DFT results

With HSE06 on r²SCAN geometries, we obtain for Mo_Zn-doped MgZnO₂ (Pmc21) at 12.5% site fraction, 2.6×10²¹ Mo/cm³ (ordered alloy, neutral dopants (periodic supercell), pristine r2SCAN lattice, site symmetry Cs, spin-orbit coupling excluded) (remark: not checked against measurements; the host is distorted throughout the cell; another form is close in energy, and other methods may prefer it) a calculated gap between the doped cell's filled and empty bands (at the sampled k-points) of 2.387 eV.
Calculations on the reaction AlMe3 → AlMe2* + Me* (dissociative adsorption) on GaAs(110) clean surface (1.35 nm² surface cell) with transition-state theory on r²SCAN+rVV10 (remark: this method missed its lab check on barriers) yield a log10 of the rate constant of crossing the barrier in s⁻¹ (from the adsorbed state, 100 °C) of 9.5, a log10 of the rate constant of crossing the barrier in s⁻¹ (from the adsorbed state, 200 °C) of 10.2, a log10 of the rate constant of crossing the barrier in s⁻¹ (from the adsorbed state, 300 °C) of 10.7 and a log10 of the rate constant of crossing the barrier in s⁻¹ (from the adsorbed state, 400 °C) of 11.0.
Calculations on the gas-phase dissociation VCl3(SMe)⁺ → VCl3 + SMe⁺ (rearranged) with ωB97M-V//ωB97X-D3(BJ) (remark: not checked against measurements; unsure, as CCSD(T) disagrees) yield a dissociation energy at 0 K of 0.93 eV.
With r²SCAN on HSE06 geometries, we obtain for the Cr_Al defect in aluminum nitride (charge -1, spin 2, about C3v symmetry, nucleus: N with 3 Al at 1.86 Å and 1 Cr at 2.03 Å, 2.03 Å from the atom with the most spin) a quadrupole coupling eQVzz/h of ¹⁴N of 0.41 MHz and a net spin on the atom (in its Voronoi cell) of 0.036 electrons.
Calculations on the etch step (*N)SiF3 + H2S(g) → *NH + SiF3(SH)(g) (H2S breaking the last Si-N back bond; once the site has reacted with 2 HF; the site also has a dative bond) on β-Si3N4(0001) with 6.0 NH2 and 6.0 NH per nm² (1.50 nm² cell) with r²SCAN+rVV10 (remark: other bonds change too; the reference surface relaxed to a lower form) yield a length of the new N-H bond in the product of 1.01 Å.
Calculations on Zn diffusion via vacancies in RuTi (Pm-3m) (substitutional on the Ru site, paired with V_Ru) with DFT (r2SCAN) (remark: not checked against measurements) yield a solute-vacancy binding energy (positive if they attract) of 0.05 eV.
With RPBE//rev-vdW-DF2, we obtain for cyclo[C(CH₂CH₂)CHCHCHCH]* → cyclo[C(CHCH₂)CHCHCHCH]* + H* on Al/Ru-terminated RuAl(110) (remark: not checked against measurements) a reaction energy (each species adsorbed separately) of -0.57 eV.
With DFT (r2SCAN), we obtain for zinc- and molybdenum-codoped wurtzite AlN, with 25% and 8.33% of cation sites occupied, respectively (zero stress, single Al₃₂Zn₁₂Mo₄N₄₈ SQS, homogeneous polarization switching via the nonpolar h-BN-like phase) (remark: not checked against measurements; an electronic state is unsure; a structure has almost no gap, so the k-mesh may be too coarse; a structure wasn't relaxed in its final electronic state) a switching barrier of 209.6 meV per formula unit and an energy of the reversed state relative to the start, with the dopants left in place of 20.8 meV per formula unit.
Calculations on a nearest-neighbor Ca_Y–Zr_Y pair in cubic yttria (charge 0, on the Y site with 6 O at 2.28 Å and the Y site with 6 O at 2.25 to 2.33 Å, atom: Ca with 6 O at 2.35 to 2.46 Å, part of the defect) with HSE06 ΔSCF on r²SCAN geometries (remark: such values missed their lab check, which had only other elements) yield a core-level Ca 2p binding-energy shift (relative to Ca on Y's site at charge -1) of 0.39 eV.
With DFT (r2SCAN), we obtain for an As dangling bond with mixed Al/Ga/In back bonds (one of each) near the As-terminated In₀.₅Ga₀.₅As(001)/Al₂O₃ interface (1.0 Å into the In0.5Ga0.5As from interface 2, the lower As-terminated (001) face of In0.5Ga0.5As against Al2O3, total charge -1, reaction: As-H + H in a bond of the channel → bare As + H2) (remark: one path at one site in one model; the bonds that change differ from those named; an end point may not be fully relaxed; not checked against measurements) a forward barrier of 0.90 eV.
With DFT (r2SCAN), we obtain for N_O near the Al₂O₃/Al₀.₂₅Ga₀.₇₅N(0001) interface (1.0 Å from interface 1 into the amorphous Al₂O₃ layer, Ga-polar Al₀.₂₅Ga₀.₇₅N(0001) in contact with a-Al₂O₃, site with 2 Al, 1 Ga nearest neighbours) (remark: one site in one model; one charge is only metastable; the glass itself may hold the carrier; a nearby site is lower; a lower state of another sort isn't counted; includes a wider rearrangement of the stack; not converged with the cell's size; the same calculation in HSE06 missed its lab check) a transition level above valence band of Al0.25Ga0.75N (+4/+3) of -0.28 eV.
With optB86b-vdW, we obtain for a bilayer of ZrSSe (Se-Zr-S from the bottom) on HfSe2 in AbC BaC stacking (sites lettered from the bottom, anions in capitals, strained to a common lattice) (remark: not checked against measurements) a valence band maximum relative to the vacuum above of -5.672 eV and a conduction band minimum relative to the vacuum above of -5.299 eV.
With RPBE//rev-vdW-DF2, we obtain for SiH₃N(CH₃)₂(a) → SiH₂N(CH₃)₂(a) + H(a) on Si-terminated t-MoSi₂(112) predosed to a coverage of 5.6 I atoms/nm² (surface cell area 1.24 nm²) (remark: the surface itself rearranges; the layer rearranges into a higher form than its reference, and a lower one may exist; the search may have missed a lower arrangement of the layer; it binds differently on the clean surface) an energy of the transition state less that on the clean surface, both relative to the gas of 2.06 eV.
Calculations on P on Si's site next to Ti on Hf's site in HfSiO4 (I41/amd) (charge 0, spin 1/2, about C2v symmetry, nucleus: Ti with 8 O at 2.08 to 2.63 Å, part of the defect and with the most spin) with PBEsol on HSE06 geometries (remark: transition-metal guests' couplings missed their lab check; much of the isotropic part may be the PAW potential's error; the orbital term is left out, and may be large) yield an isotropic ⁴⁷Ti hyperfine coupling a of 40.4 MHz.
With r²SCAN+rVV10, we obtain for a ferroelectric Pca2_1 Hf₀.₅Zr₀.₅O₂(001) film sandwiched between Mo(110) electrodes under short-circuit conditions (8 cation planes thick, ordered alloy, bcc Mo strained to fit the film, abrupt single-domain model, polarization counted from cubic fluorite, polarized from bottom to top, one added O atom between cation planes 2 and 3 from the bottom, one per 79 Å², neutral cell, planes counted from the interface the polarization points away from) (remark: not checked against measurements) an out-of-plane polar cation-anion offset in cation plane 2 of 0.27 Å, an out-of-plane polar cation-anion offset in cation plane 3 of 0.27 Å, an out-of-plane polar cation-anion offset in cation plane 4 of 0.29 Å, an out-of-plane polar cation-anion offset in cation plane 5 of 0.29 Å, an out-of-plane polar cation-anion offset in cation plane 6 of 0.29 Å and an out-of-plane polar cation-anion offset in cation plane 7 of 0.29 Å.
Calculations on the reaction Ru(PhEt)* → Ru(cyclo[C(CH2CH2)CHCHCHCHCH])* + H* on Ru(10-15) (PhEt: ethylbenzene) with harmonic transition-state theory on rev-vdW-DF2 (remark: this method missed its lab check on barriers; an adsorbate's ring lies on the surface, and has nearly left its metal) yield a log10 of the forward rate constant in s⁻¹ (200 °C) of 9.3, a log10 of the forward rate constant in s⁻¹ (300 °C) of 9.9 and a log10 of the forward rate constant in s⁻¹ (400 °C) of 10.3.